DFT results

crystal & space group & case & theory & electronic density of states near the Fermi level (within about 0.2 eV) [states/eV per atom] \\
\hline
cubic PdHg (001) & No. 198 & 13.0 Å film & HSEsol+SOC & 0.228 \\